{"compound": "delta1-molybdenum mononitride", "method": "PBE", "lowest zone-centre optic mode frequency (negative when imaginary) [cm^-1]": 473.7}
{"compound": "gamma-indium monoselenide", "space_group": "#160", "system": "uniaxial strain ε = -1% along [0001]", "method": "LDA", "lowest zone-centre optic mode frequency (negative when imaginary) [cm^-1]": 39.60}
{"compound": "NaTl-type ZnLi", "method": "PBEsol", "lowest zone-centre optic mode frequency (negative when imaginary) [cm^-1]": 150.6}
{"compound": "Al2InBSb4", "space_group": "#156", "method": "PET-OMAD-S (machine-learned potential)", "lowest zone-centre optic mode frequency (negative when imaginary) [cm^-1]": 20.60}
{"compound": "Ga4PAs3", "space_group": "#115", "method": "PBEsol", "lowest zone-centre optic mode frequency (negative when imaginary) [cm^-1]": 67.89}
{"compound": "Cr4HfC5", "space_group": "#166", "method": "PET-OMat-S (machine-learned potential)", "lowest zone-centre optic mode frequency (negative when imaginary) [cm^-1]": 46.18}
{"compound": "Al5PtNi", "space_group": "#160", "method": "EAM (force field)", "remark": "doubtful: it relaxed to a cell whose proportions differ from the given one's by over 8%", "lowest zone-centre optic mode frequency (negative when imaginary) [cm^-1]": 44.38}
{"compound": "SnSi6C7", "space_group": "#160", "method": "PET-MAD-S 1.6+D3(BJ) (machine-learned potential)", "lowest zone-centre optic mode frequency (negative when imaginary) [cm^-1]": 84.56}
{"compound": "KH2PO3Se", "space_group": "#8", "method": "PBEsol", "lowest zone-centre optic mode frequency (negative when imaginary) [cm^-1]": 78.32, "⟨ε∞⟩": 3.009, "polarization-averaged long-wavelength refractive index": 1.735}
{"compound": "hexagonal close-packed ruthenium", "method": "PBE+rVV10L", "lowest zone-centre optic mode frequency (negative when imaginary) [cm^-1]": 197.1}
{"compound": "SiGe", "space_group": "P3m1", "system": "at 2 GPa", "method": "PBEsol", "lowest zone-centre optic mode frequency (negative when imaginary) [cm^-1]": 60.18}
{"compound": "PbSnCs2Cl6", "space_group": "#123", "method": "MACE-MPA-0 (machine-learned potential)", "lowest zone-centre optic mode frequency (negative when imaginary) [cm^-1]": -84.68}